At the r²SCAN+U level, Vac_F⁰ in Rb₃MnF₅ in I4/mcm (site 16l at 0.15 0.65 0.35, F-rich) shows a net magnetic moment change Δμ of 1 Bohr magnetons.

At the r²SCAN+U level, Vac_Mn⁰ in quadruple perovskite YMn₃Al₄O₁₂ (Mn-rich) shows a net magnetic moment change Δμ of 5 Bohr magnetons.